Computed values

GaAl$_2$La$_3$Ca$_3$Si$_3$ (C2) was studied in PBEsol, where its heat of formation equals -0.56 eV atom⁻¹.
In experiments on AlAsO4 (P3121), the formation enthalpy is -1431.1 kJ/mol (298.15 K). aluminium arsenate (Cmmm) was studied in LDA, where its heat of formation equals -2.32 eV atom⁻¹.
Cd$_4$ZnS$_2$Se$_3$ (Imm2) was studied in LDA, where its heat of formation equals -0.61 eV atom⁻¹.
GaZn$_3$Hf$_2$ (Pmm2) was studied in optB88-vdW (remark: doubtful: it includes the strain energy of another functional's geometry), where its heat of formation equals -0.29 eV atom⁻¹.
Within rVV10, Be$_4$ZnS$_2$Se$_3$ (Imm2) is found to have a heat of formation of -0.88 eV atom⁻¹.
Within PBEsol+D3(BJ), Rb$_2$TeBr$_3$Cl$_3$ (Cm) is found to have a heat of formation of -1.65 eV atom⁻¹.
AlCd$_2$LiSe$_4$ (I-4) was studied in SevenNet-l3i5 (machine-learned potential), where its heat of formation equals -0.86 eV atom⁻¹.
PbSnCd$_2$As$_4$ (I-42m) was studied in r2SCAN+SOC (remark: doubtful: it includes the strain energy of another functional's geometry), where its heat of formation equals -0.11 eV atom⁻¹.
chalcopyrite copper aluminium diselenide was studied in r2SCAN+SOC, where its heat of formation equals -0.75 eV atom⁻¹.
Pb$_4$ZnS$_2$Te$_3$ (R3m) was studied in PET-OMat-S (machine-learned potential), where its heat of formation equals -0.35 eV atom⁻¹.
Within HSE06, Cu$_4$Li$_2$Pt (I4/mmm) is found to have a heat of formation of -0.15 eV atom⁻¹.
SnInCo$_2$Fe$_8$ (I4/mmm) was studied in PET-OMat-S (machine-learned potential), where its heat of formation equals 0.10 eV atom⁻¹.
InAu$_9$Sb$_2$ (P-3m1) was studied in SOGGA11, where its heat of formation equals 0.01 eV atom⁻¹.
Within PET-OMAD-S (machine-learned potential), W$_5$MoTa$_4$ (P4/mmm) is found to have a heat of formation of -0.07 eV atom⁻¹.
Al$_3$In$_2$As$_4$P (R3m) was studied in optB88-vdW (remark: doubtful: it includes the strain energy of another functional's geometry), where its heat of formation equals -0.41 eV atom⁻¹.
Te4Sb3AsSe2 (Cm) was studied in rVV10, where its heat of formation equals -0.14 eV atom⁻¹.